compound  case  functional  remark  smallest pseudocubic lattice constant [angstrom]  pseudocubic lattice parameter bpc, with apc ≤ bpc ≤ cpc [angstrom]  longest pseudocubic lattice parameter [angstrom]
(Al, P)-codoped t-HfO₂ (P42/nmc) with dopants on 6.25% and 6.25% of cation sites, respectively  stress-free, one quasi-random Hf28Al2P2O64 cell  r²SCAN  not checked against measurements; the tetragonal cell is distorted, and is tetragonal only on average  5.025  5.058  5.200
Be-doped monoclinic HfO₂ (P21/c) with Be on 3.12% of cation sites and charge-compensating vacancies on 1.56% of O sites  clamped to the polar phase's (001) plane at +2% biaxial strain, in its own lowest orientation, one quasi-random Hf31BeO63 cell  GGA-PBEsol  not checked against measurements  5.094  5.133  5.334
monoclinic P21/c HfO₂ with 12.5% of the cation sites substituted by W and 6.25% left vacant for charge compensation  stress-free, one quasi-random Hf26W4O64 cell  GGA-PBEsol  not checked against measurements  5.092  5.145  5.274
Al-doped monoclinic HfO₂ (P21/c) with Al on 6.25% of cation sites and charge-compensating vacancies on 1.56% of O sites  clamped to the polar phase's (111) plane at +1% biaxial strain, in its own lowest orientation, one quasi-random Hf30Al2O63 cell  r2SCAN+rVV10  not checked against measurements; the monoclinic phase is strongly distorted  5.030  5.157  5.405
monoclinic (P21/c) Hf0.5Zr0.5O2 with Ba on 6.25% of the cation sites and compensating vacancies on 3.12% of the O sites  clamped to the polar phase's (111) plane at -2% biaxial strain, in its own lowest orientation, one quasi-random Hf15Zr15Ba2O62 cell  GGA-PBEsol  not checked against measurements  5.124  5.126  5.349
Ti-doped t-ZrO₂ (P42/nmc, 6.25% Ti on cation sites)  clamped to the polar phase's (111) plane at -2% biaxial strain, in its own lowest orientation, one quasi-random Zr30Ti2O64 cell  GGA-PBEsol  not checked against measurements  5.053  5.059  5.210
P21/c-phase ZrO₂ with 6.25% of the cation sites taken by Al and 3.12% of the anion sites taken by F  stress-free, one quasi-random Zr30Al2O62F2 cell  r2SCAN+rVV10  not checked against measurements  5.126  5.165  5.329
Pbca ZrO₂ doped with V on 12.5% of cation sites, charge-compensated by vacancies on 3.12% of cation sites  stress-free, one quasi-random Zr27V4O64 cell  LDA  not checked against measurements  4.929  5.010  5.168
In-doped monoclinic ZrO₂ (P21/c) with In on 6.25% of cation sites and charge-compensating vacancies on 1.56% of O sites  clamped to the polar phase's (111) plane at +2% biaxial strain, in its own lowest orientation, one quasi-random Zr30In2O63 cell  GGA-PBEsol  not checked against measurements  4.970  5.136  5.331
monoclinic P21/c phase of HfO₂ with 75% of its cations replaced by Zr plane by plane in adjacent cation planes normal to a of the polar phase  stress-free, Zr24Hf8O64 cell  HSE  -  5.144  5.191  5.318
P21/c-phase ZrO₂ with 3.12% of the cation sites taken by Y and 1.56% of the anion sites taken by F  stress-free, one quasi-random Zr31YO63F cell  GGA-PBEsol  not checked against measurements  5.141  5.215  5.307
t-HfO₂:Lu (P42/nmc) with 18.8% Lu on the cation sublattice and 4.69% charge-compensating V_O on the O sublattice  stress-free, one quasi-random Hf26Lu6O61 cell  LDA  not checked against measurements; the tetragonal cell is distorted, and is tetragonal only on average; nearer to cubic than to tetragonal  5.047  5.051  5.051
antipolar orthorhombic (Pbca) ZrO₂ doped with 6.25 cat.% Sc, charge-compensated by oxygen vacancies on 1.56% of the O sites  clamped to the polar phase's (111) plane at +2% biaxial strain, in its own lowest orientation, one quasi-random Zr30Sc2O63 cell  GGA-PBEsol  not checked against measurements  5.070  5.127  5.276
t-ZrO₂:Ga (P42/nmc) with 12.5% Ga on the cation sublattice and 3.12% charge-compensating V_O on the O sublattice  clamped to the polar phase's (111) plane at -2% biaxial strain, in its own lowest orientation, one quasi-random Zr28Ga4O62 cell  LDA  not checked against measurements; the tetragonal cell is distorted, and is tetragonal only on average  5.009  5.044  5.090
Ce-doped monoclinic Hf₀.₅Zr₀.₅O₂ (P21/c) with 6.25% of cation sites substituted  clamped to the polar phase's (001) plane at +2% biaxial strain, in its own lowest orientation, one quasi-random Hf15Zr15Ce2O64 cell  r2SCAN+rVV10  not checked against measurements  5.162  5.168  5.376
monoclinic (P21/c) Hf0.5Zr0.5O2 with Al on 6.25% of the cation sites and compensating vacancies on 1.56% of the O sites  clamped to the polar phase's (001) plane at -2% biaxial strain, in its own lowest orientation, one quasi-random Hf15Zr15Al2O63 cell  LDA  not checked against measurements  4.878  5.075  5.295
t-HfO₂:Sr (P42/nmc) with 3.12% Sr on the cation sublattice and 1.56% charge-compensating V_O on the O sublattice  clamped to the polar phase's (001) plane at -2% biaxial strain, in its own lowest orientation, one quasi-random Hf31SrO63 cell  r²SCAN  not checked against measurements; the tetragonal cell is distorted, and is tetragonal only on average  4.935  5.154  5.162
Ca-doped monoclinic ZrO₂ (P21/c) with Ca on 3.12% of cation sites and charge-compensating vacancies on 1.56% of O sites  clamped to the polar phase's (001) plane at +2% biaxial strain, in its own lowest orientation, one quasi-random Zr31CaO63 cell  r2SCAN+rVV10  not checked against measurements  5.165  5.166  5.378
ZrO₂ (monoclinic, P21/c)  clamped to the polar phase's (001) plane at +1% biaxial strain, in its own lowest orientation  GGA-PBEsol  not checked against measurements  5.101  5.243  5.309
antipolar orthorhombic (Pbca) HfO2 with Ce on 12.5% of the cation sites, with the dopants filling adjacent cation planes in turn, normal to the polar phase's c axis  stress-free, Hf28Ce4O64 cell  r2SCAN+rVV10  -  5.054  5.103  5.256
Y-doped monoclinic Hf₀.₅Zr₀.₅O₂ (P21/c) with Y on 12.5% of cation sites and charge-compensating vacancies on 3.12% of O sites  stress-free, one quasi-random Hf14Zr14Y4O62 cell  LDA  -  5.118  5.170  5.262
titanium-doped o-Hf₀.₅Zr₀.₅O₂ (Pbcn), dopant content 6.25% of cation sites  clamped to the polar phase's (001) plane at -2% biaxial strain, in its own lowest orientation, one quasi-random Hf15Zr15Ti2O64 cell  GGA-PBEsol  not checked against measurements  4.914  5.129  5.696
antipolar orthorhombic (Pbca) ZrO2 with Mg on 3.12% of the cation sites and compensating vacancies on 1.56% of the O sites  clamped to the polar phase's (111) plane at -3% biaxial strain, in its own lowest orientation, one quasi-random Zr31MgO63 cell  r2SCAN+rVV10  not checked against measurements  4.989  5.046  5.195
antipolar orthorhombic (Pbca) HfO₂ doped with 12.5 cat.% Er, charge-compensated by oxygen vacancies on 3.12% of the O sites  stress-free, one quasi-random Hf28Er4O62 cell  r2SCAN+rVV10  not checked against measurements  5.037  5.105  5.240